First-principles data

We ran RPBE ΔSCF on r²SCAN+rVV10 geometries on a surface Ru atom (bonded to H and 9 Ru, and to Se of the adsorbate; 1.1 Å below the adsorbate-free surface's top heavy atom) beside reacted H2Se (split into HSe (on Ru) and H (on Ru)) on Ru(0001) surface with a 1/4 ML p(2×2) oxygen adlayer in hcp hollow sites (coverage 0.99 per nm²) (remark: its lab check passed, but had no case like this; other products may be lower) and found that its BE(Ru 3d5/2) relative to the Fermi edge with single-line experimental calibration is 279.68 eV and its XPS chemical shift of Ru 3d5/2 from the substrate component is -0.32 eV.